{"compound": "TaAs", "space_group": "I41md, #109", "system": "freestanding [100]-oriented nanowire, 0.62 nm in diameter,, Ta3As3 per period, 6 atoms in total", "method": "PBEsol on rescaled r2SCAN geometries", "g(EF), electronic density of states per atom at the Fermi level [states/(eV atom)]": 0.726}
{"compound": "H at an interstitial site in a-InGaZnO4", "system": "structure 3, 168 atoms per cell, EF = EC, μ = ½E(H2)", "method": "HSE06", "remark": "a learned potential made the glass; not checked against measurements", "formation energy at the most stable site in charge state +1 [eV]": -1.37, "formation energy at the most stable site in charge state -1 (hydride only at charge -1) [eV]": 0.48}
{"compound": "clean Co(0001)", "system": "MoO2Cl2 adsorbed on a full inhibitor layer of aniline (bound by aniline → C6H6N* + ½ H2; 2.0 per nm²), surface cell area 1.47 nm²", "method": "transition-state theory on optB88-vdW//r2SCAN+rVV10", "remark": "not checked against measurements; the inhibitors move aside, over an unknown barrier; with estimated vibrations", "Arrhenius activation energy of molecular desorption at 400 °C [eV]": 1.23, "base-10 logarithm of the rate constant for desorption of the intact molecule in s⁻¹ at 250 °C": 5.3, "base-10 logarithm of the rate constant for desorption of the intact molecule in s⁻¹ at 400 °C": 8.0, "base-10 logarithm of the rate constant for desorption of the intact molecule in s⁻¹ at 550 °C": 9.6}
{"compound": "freestanding (001)-oriented monoclinic Hf0.5Zr0.5O2 (P21/c) thin film with a thickness of 6 cation layers", "system": "Hf and Zr on alternate atomic planes, top and bottom surfaces each with 1 O exchanged for 1 NH per 27 Å² cell", "method": "r2SCAN+rVV10", "remark": "not checked against measurements", "surface excess stress parallel to the cell edge of length 5.11 Å (positive values indicate tension) [N/m]": 2.11, "in-plane surface stress normal to the 5.11 Å lattice vector (positive = tensile) [N/m]": 4.10, "magnitude of the surface stress fxy (x along the 5.11 Å cell edge) [N/m]": 5.07}
{"compound": "gas-phase reaction LaCp3(PH3) → LaCp3 + PH3", "method": "CCSD(T)//PBE0-D3(BJ)", "remark": "not checked against measurements", "bond dissociation enthalpy, ΔH_298 [kJ/mol]": 49.8}
{"compound": "gas-phase IrF6···Si2H6 adduct formed prior to ligand exchange to IrHF5 and SiH3SiH2F", "system": "on the quartet potential energy surface", "method": "PBE0-D3(BJ)//ωB97X-D3(BJ)", "remark": "not checked against measurements; strong spin-orbit coupling is left out", "ΔH_298 with respect to the isolated reactants [kJ/mol]": -49.6}
{"compound": "a-InGaZnO (In:Ga:Zn = 4:2:3)", "system": "O atom (bonded to 3 In and 1 Ga; 3.33 Å from the defect) at an O vacancy (charge 0; the missing O was bonded to 2 In and 2 Zn; nearest metals In at 1.7 Å, In at 2.2 Å, Zn at 2.2 Å, Zn at 2.6 Å and In at 3.4 Å)", "method": "LAK on r2SCAN geometries", "remark": "such values missed their lab check; a learned potential made the glass", "¹⁷O NMR quadrupolar coupling parameter C_Q [MHz]": 2.23}
{"compound": "CaF2", "space_group": "Fm-3m", "system": "B on F's site", "method": "DD-RSH-CAM", "remark": "this charge state isn't settled", "nearest-neighbour B–F distance, charge state +4 [Å]": 1.36, "magnitude of the B displacement from its lattice site for defect charge +4 [Å]": 0.65, "nearest-neighbour B–F distance, charge state +2 [Å]": 1.46, "magnitude of the B displacement from its lattice site for defect charge +2 [Å]": 0.45, "nearest-neighbour B–F distance, charge state +1 [Å]": 1.37, "magnitude of the B displacement from its lattice site for defect charge +1 [Å]": 0.55}
{"compound": "beta-Si3N4", "system": "Si interstitial, total spin moment of 0 μB in the -2 charge state and 1 μB in the -3 charge state", "method": "r2SCAN", "remark": "this method missed its lab check", "trap level Et − Ev (3−/2−) [eV]": 4.25, "trap depth Ec − Et (3−/2−) [eV]": 0.74}
{"compound": "CuAl2", "space_group": "I4/mcm", "system": "Ti-O pair (Ti on Al's site and interstitial O), θ phase structure, 96-site supercell, 2.05 Å apart, sharing no host neighbours, O beside 3 Al", "method": "PBEsol on rescaled r2SCAN geometries", "remark": "not checked against measurements; the interaction reaches far, so further shells and periodic images may matter; may not be converged with the k-mesh", "binding energy (positive for attraction) [eV]": 0.030}
{"compound": "Ir(cyclo[CCHCHCHCH])(CO)2* dissociation to Ir(CO)2* + cyclo[CCHCHCHCH]* over the Al/Ir-terminated (110) facet of IrAl", "method": "r2SCAN+rVV10//rev-vdW-DF2", "remark": "this method puts whole depositions too far uphill", "reaction energy E_rxn, non-interacting separate adsorbates [eV]": 0.57}
{"compound": "Nb2N", "space_group": "P-31m", "system": "Nb migration by the vacancy mechanism, self-diffusion, rich limits set by the pure elements or spontaneous vacancies, ignoring other compounds", "method": "r2SCAN", "remark": "this method missed its lab check; diffusion in real samples may be far faster", "Q with thermal equilibrium vacancies (Nb-rich limit) [eV]": 6.05, "Q with thermal equilibrium vacancies (N-rich limit) [eV]": 4.48}
{"compound": "amorphous TiO2 with 4.1×10¹⁴ OH/cm²", "system": "reaction O-[C5H13O2Si]* + HfCl4 → O-HfCl3* + [C5H13O2Si]Cl* at a full inhibitor layer of trimethoxy(propyl)silane (bound by Si(nPr)(OMe)3 + H* → SiC5H13O2* + CH4O; 2.0 per nm²), less one molecule per cell,, surface cell area 1.46 nm²", "method": "ωB97M-V//r2SCAN+rVV10", "remark": "not checked against measurements; one patch of a glass that a learned potential made; other bonds change too", "energy of the adsorbed products relative to the separated reactants [eV]": -0.63}
{"compound": "transfer of the cyclo-CH2CHCHCHCHCH ligand from the Rh adatom of Rh(cyclo-CH2CHCHCHCHCH)* to the Rh(111) surface", "method": "harmonic transition-state theory on r2SCAN+rVV10//rev-vdW-DF2", "remark": "the same calculation in rev-vdW-DF2 missed its lab check on barriers; DFT didn't follow the whole path; the slab's lower magnetic state isn't used", "log10 k_fwd (s⁻¹) at 200 °C": 3.5, "log10 k_fwd (s⁻¹) at 300 °C": 5.1, "log10 k_fwd (s⁻¹) at 400 °C": 6.2, "log10 of the reverse reaction rate per site in s⁻¹ at unit coverages and 300 °C": 4.7}
{"compound": "gaseous IrMeCl3⁺", "system": "singlet, cation of: trichloro(methyl)iridium", "method": "ωB97X-D3(BJ)", "Hirshfeld charge on Ir [e]": 0.50, "net Hirshfeld charge on the Me ligand [e]": 0.17, "Hirshfeld net atomic charge on each chlorine [e]": 0.11}
{"compound": "reaction MoH(NH2)Cp2* → MoHCp2* + NH2* on Mo/N-terminated β-Mo2N(001)", "method": "rev-vdW-DF2", "Mo-N bond length in the transition state (breaking bond) [Å]": 2.78, "magnitude of the TS imaginary frequency with the slab atoms held fixed [cm⁻¹]": 289, "transition-state net Bader charge of the adsorbate [e]": -1.27, "ZPE correction to the forward barrier [eV]": -0.07}
{"compound": "gas-phase dissociative attachment (e + MoH(CO)2 → CO + MoH(CO)⁻)", "method": "B2GP-PLYP-D3(BJ)//ωB97X-D3(BJ)", "remark": "not checked against measurements; a ground state's spin is unsure; spin-contaminated", "0 K thermochemical threshold energy [eV]": 1.18}
{"compound": "[Au(C2H3N3)(H2O)]⁺ in aqueous solution", "system": "linear, singlet, ligand bound by 1 ring N, protonated at ring N; ligand, in any protonation state: 1,2,4-triazole", "method": "ωB97M-V/SMD//B3LYP-D4 with no outer waters", "Wiberg bond index (WBI) for Au–N(ligand ring)": 0.45, "Au–OH2 Wiberg bond index": 0.28}
{"compound": "clean Pt(111)", "system": "Cl atom (in Cl3Hf; bonded to Hf, and to Pt of the surface) of the adsorbed product of the step HfCl4 → HfCl3* + Cl*, 0.94 nm⁻² coverage", "method": "RPBE ΔSCF on r2SCAN+rVV10 geometries", "remark": "its lab check passed, but had no case like this; the program warned about the relaxation's electronic state; the product may have lower forms", "binding energy of the Cl 2p3/2 photoemission line (zero at the Fermi level, calibrated using one measured line) [eV]": 198.05}
{"compound": "cleavage of the Si–O bond by aqueous OH⁻ in the Si(OH)2F-OSi(OH)3 cluster model of SiO2", "system": "1 M etchant, 6 more waters treated explicitly, associative channel", "method": "LC-ωPBE-D3(BJ)/SMD//B3LYP-D4", "remark": "this method missed its lab check", "ΔGRC relative to isolated reactants (T = 25 °C) [kJ/mol]": -38.4, "activation free energy ΔG‡ from the isolated reactants to TS1 at 25 °C (H transfer with formation of the Si-O bond) [kJ/mol]": -17.1, "relative Gibbs energy of the intermediate adduct (25 °C, separated reactants taken as zero) [kJ/mol]": -40.7, "Gibbs free energy change ΔG on going from the separated reactants to the second TS (Si–O scission) at 25 °C [kJ/mol]": 4.9, "Gibbs energy ΔG of the post-reactive complex relative to the reactants at infinite separation (25 °C) [kJ/mol]": -32.6}
{"compound": "a-InGaZnO (In:Ga:Zn = 2:2:1)", "system": "Ga atom (bonded to 5 O; 2.95 Å from the defect) at interstitial H (charge +1; as a hydroxyl; nearest metals Ga at 2.4 Å, In at 2.5 Å, Ga at 2.5 Å, Zn at 2.6 Å and Ga at 2.9 Å)", "method": "r2SCAN", "remark": "such values missed their lab check; a learned potential made the glass", "⁷¹Ga C_Q [MHz]": 16.7, "asymmetry parameter η of the electric field gradient tensor": 0.82}
{"compound": "dried amorphous SiO2, with strained, exposed Si and 1.4 free OH per nm²", "system": "reaction SiH3Me → SiCH5* + H* (SiH3Me = methylsilane), 1.45 nm² cell, gas at 10 Pa", "method": "transition-state theory on optB88-vdW//r2SCAN+rVV10", "remark": "r2SCAN+rVV10 missed its lab check on sticking probabilities; one patch of a glass that a learned potential made; the slab has a lower form; with estimated vibrations", "decadic logarithm of the rate coefficient in s⁻¹ for reaction out of the adsorbed state at 250 °C": 6.7}
{"compound": "gaseous [(CuBr)2]⁻", "system": "doublet, rearranged, anion of: copper monobromide dimer", "method": "ωB97X-D3(BJ)", "Cu–Cu separation [Å]": 2.624, "Cu-Br distance (min.) [Å]": 2.272}
{"compound": "gaseous GeMeCl2⁻", "system": "singlet, anion of: dichloro(methyl)germanium", "method": "ωB97X-D3(BJ)", "zero-point vibrational energy (ZPVE) [eV]": 1.035, "harmonic frequency of the softest vibrational mode [cm⁻¹]": 120, "max. harmonic vib. freq. [cm⁻¹]": 3146}
{"compound": "bare W(110)", "system": "reaction HfCl4 → HfCl3* + Cl* at a full inhibitor layer of diethyl disulfide (bound by Et2S2 → 2 C2H5S*; 2.7 per nm²), 1.48 nm² cell", "method": "optB88-vdW//r2SCAN+rVV10", "remark": "not checked against measurements; from a constrained structure, not a true saddle; the inhibitors move aside, over an unknown barrier; the top may be a constrained point on the way into the layer", "transition-state level, with the zero of energy at the separated reactants [eV]": -0.22, "ETS(inhibited) − ETS(uninhibited), each at its best site [eV]": 2.23}
{"compound": "gaseous SiH3CH3", "system": "10 Pa in 100 Pa N2", "method": "unimolecular rate theory on ωB97M-V//PBE0-D3(BJ)", "remark": "this method missed its lab check on main-group rates", "log₁₀ of the overall single-step unimolecular decomposition rate (s⁻¹) at 100 °C": -21.7, "log₁₀ of the overall single-step unimolecular decomposition rate (s⁻¹) at 200 °C": -14.1, "log₁₀ of the overall single-step unimolecular decomposition rate (s⁻¹) at 300 °C": -9.2, "log₁₀ of the overall single-step unimolecular decomposition rate (s⁻¹) at 400 °C": -5.7, "onset temperature of one-step unimolecular decomposition, criterion k_tot = 0.01 s⁻¹ [°C]": 555}
{"compound": "a-InGaZnO (In:Ga:Zn = 2:1:2)", "system": "In atom (bonded to 5 O; 3.26 Å from the defect) at interstitial H (charge +1; as a hydroxyl; nearest metals Zn at 2.5 Å, Zn at 2.6 Å, In at 2.8 Å, Zn at 2.9 Å and Zn at 3.0 Å)", "method": "r2SCAN", "remark": "such values missed their lab check, which had only other elements; a learned potential made the glass", "¹¹⁵In NMR quadrupolar coupling parameter C_Q [MHz]": -97, "asymmetry parameter η of the electric field gradient tensor": 0.67}
{"compound": "pseudomorphic rhenium on vanadium (110)", "method": "r2SCAN+rVV10", "lower principal misfit strain (positive if stretched) (against its own hcp (0001)) [%]": -11.7, "higher principal misfit strain (positive if stretched) (against its own hcp (0001)) [%]": 8.1, "misfit strain εm, bcc (110) reference at equal volume per atom (tensile positive) [%]": -3.4}
{"compound": "4-layer stack of MoSi2N4 in AbBcBbA BcCaCcB CaAbAaC AbBcBbA stacking", "system": "bottom-up stacking notation, uppercase anions", "method": "HSE06 on r2SCAN+rVV10 geometries", "remark": "not checked against measurements", "difference in mean electrostatic potential at the atomic sites (layer 2 minus layer 1, counted from the bottom) [mV]": 128.8, "difference in mean electrostatic potential at the atomic sites (layer 3 minus layer 2, counted from the bottom) [mV]": 128.0, "difference in mean electrostatic potential at the atomic sites (layer 4 minus layer 3, counted from the bottom) [mV]": 122.2}
{"compound": "HF on C-type (bixbyite) In2O3(111) after fluorination to 10.1 F per square nanometre", "system": "adsorbed as the whole molecule, 0.56 per square nanometre", "method": "RPBE-D3//r2SCAN+rVV10", "remark": "not checked against measurements; one of several forms of this termination", "E_ads (negative for stable adsorption) [eV]": -0.77}
{"compound": "interstitial H in non-crystalline In-Zn oxide of metal ratio In:Zn = 5:1", "system": "structure 2, 174 atoms per cell", "method": "DD-PBE0 + transition-state theory with r2SCAN prefactors", "remark": "a learned potential made the glass; the activation energy is too high, to judge by measurements", "common logarithm of the defect's diffusion coefficient in cm² s⁻¹, charge state +1, 100 °C": -15.5, "common logarithm of the defect's diffusion coefficient in cm² s⁻¹, charge state +1, 200 °C": -12.5, "common logarithm of the defect's diffusion coefficient in cm² s⁻¹, charge state +1, 300 °C": -10.6, "common logarithm of the defect's diffusion coefficient in cm² s⁻¹, charge state +1, 400 °C": -9.2}
{"compound": "RhY2Si3", "space_group": "P63/mmc, #194", "system": "geometry optimized at the r²SCAN level", "method": "LAK + Boltzmann transport with a constant mean free path", "remark": "the same calculation in r2SCAN missed its lab check", "apparent carrier concentration from the magnitude of the mean Hall coefficient at 295 K [×10²² cm⁻³]": 0.740, "μH/λ at 295 K (mean free path λ in nm) [cm2/V·s]": 2.75}